{"formula": "subsurface interstitial N under the Si-terminated C49-TiSi2(021) surface", "case": "axes a < c < b, 1.2 N atoms/nm², most stable site 2.37 to 4.73 Å deep", "xc": "RPBE on rescaled rev-vdW-DF2 geometries", "remark": "the same calculation in rev-vdW-DF2 missed its lab check on pure metals; the real surface would probably be partly covered by its own adatoms", "absorption energy (N taken from gaseous NH3 minus 3/2 H2, negative if exothermic) [eV]": 2.15, "energy relative to N on the surface [eV]": 2.16}